γ-GaSe (space group R3m), neutral Se-on-Ga antisite (site 2 of 2), under -1% of biaxial strain in the (0001) plane, 28-atom cell by PBE+D3(BJ) -> mean outward shift of the defect site's first shell of neighbours 0.197 Å, largest shift of a host atom 0.335 Å
CsRbGa2S4 (space group C2), neutral Rb vacancy, 32-atom cell by PBE -> mean outward shift of the defect site's first shell of neighbours 0.142 Å, largest shift of a host atom 0.335 Å